{"formula": "β-Si3N4(0001) with 6.0 NH2 and 6.0 NH per nm²", "case": "etch step (*N)2(*NH)Si(NH2) + HF(g) + NH3(g) → (*N)(*NH)SiF(NH2) + *NH + NH3(g) (HF breaking the Si-N back bond (to *N), with NH3 as the proton's relay), 1.50 nm² cell", "xc": "RPBE//r²SCAN+rVV10", "remark": "not checked against measurements; a better way to the gas may need less", "desorption energy (E_des) of the gas-phase product [eV]": 0.06}
{"formula": "amorphous SiO2 with 4.1 F per nm²", "case": "etch step (*O)SiF3 + NF3(g) → *ONF2 + SiF4(g) (NF3 breaking the last Si-O back bond; once the site has reacted with 1 HF), at the Si that starts bonded to F at 1.56, F at 1.57, F at 1.57 and O at 1.61 Å, whose 1.61 Å bond breaks, 1.45 nm² cell", "xc": "HSE06-D3(BJ)//r²SCAN+rVV10 with a CCSD(T) cluster correction", "remark": "not checked against measurements; a better way to the gas may need less; one patch of a glass that a learned potential made; one site of one small amorphous model; the surface is metastable, as it has a lower form", "desorption energy of the gas-phase product [eV]": 0.29}